1. CCHCHCHCHC adsorbed on Ir(111) precovered with 5.8 O per nm², 1.03 nm² cell: rev-vdW-DF2 shortest C-Ir distance (adsorbate C, surface Ir) 2.01 angstrom, largest C-C bond length inside the adsorbate 1.42 angstrom